DFT (r2SCAN) gives a neutral cobalt-site vacancy in CCoRhY<sub>2</sub> (P4/mmm) (30-atom cell) a mean radial displacement of the defect's first coordination shell (positive outward) of 0.047 Å and a maximum change in position of a host atom of 0.047 Å.